Calculated properties

a mean-field microkinetic model on RPBE//rev-vdW-DF2 (worse than guessing on published processes) run on thermal-mode ALD Pt on Pt(111) (precursor: Pt(CH₃)₂(CO)₂, co-reactant: H₂O₂), doses: 10 Pa for 2 s then 100 Pa for 10 s, with 5 s purges (remark: this model missed its lab check; the model has no sink for the precursor's carbon, so any that stays limits growth; saturation is unsure, as dense layers rebuild the surface; etching; that may be false, as this functional puts deposition too far uphill; etching may be this functional's error) finished: net Pt GPC at 400 °C = -2.0 atoms/nm²